[DFT-r2SCAN] BOYS (Sr3Y(BO3)3) (#148): mean force-constant self-term for Sr = 109 N/m, mean force-constant self-term for Y = 257 N/m, mean force-constant self-term for B = 621 N/m, mean force-constant self-term for O = 296 N/m
[DFT-r2SCAN] KAlF4 (P21/m): mean force-constant self-term for K = 55 N/m, mean force-constant self-term for Al = 385 N/m, mean force-constant self-term for F = 148 N/m
[DFT-r2SCAN] Na2HPO3 (P21/c): mean force-constant self-term for Na = 54 N/m, mean force-constant self-term for H = 152 N/m, mean force-constant self-term for P = 991 N/m, mean force-constant self-term for O = 322 N/m
[r2SCAN+U] AlVW2O8 (P2/c): mean force-constant self-term for Al = 260 N/m, mean force-constant self-term for V = 309 N/m, mean force-constant self-term for W = 545 N/m, mean force-constant self-term for O = 248 N/m